Crystal & Symmetry & System & Theory & Calculated E$_{g}$ [eV] & experiment \\
\hline
15R-silicon carbide & - & uniaxially strained by +1.6% along [11$\bar{2}$0], zero transverse strain & HSE06 & 2.72 & unstrained SiC (15R, R3m): band gap = 3.0 eV (indirect) \\
lead(II) oxide (PbO) & I4/m & - & mBEEF & 1.86 & PbO (α-PbO litharge, tetragonal, P4/nmm): band gap = 1.92 eV \\
Ba$_{2}$Sr$_{2}$InGa$_{3}$Al$_{4}$ & I4mm & - & MS1 & 0.00 & - \\
GaAl2PAs2 & P3m1 & +2.4% biaxial strain in the (0001) plane, other dimensions held & BLYP & 1.13 & - \\
Sn$_{2}$GeSe$_{6}$ & R$\bar{3}$ & - & r2SCAN+D3(BJ) & 0.64 & - \\
cadmium chloride (CdCl$_{2}$) & P4$_{2}$/mnm & - & B3PW91 & 4.18 & CdCl2 (phase not stated): band gap = 6.7 eV (35 K, approximate, onset of interband transition above exciton peak, reflectance) \\
W$_{3}$TiV$_{2}$C$_{6}$ & P3m1 & - & HSE06 & 0.00 & - \\
TiNbGaC & P$\bar{6}$m2 & - & r2SCAN & 0.00 & - \\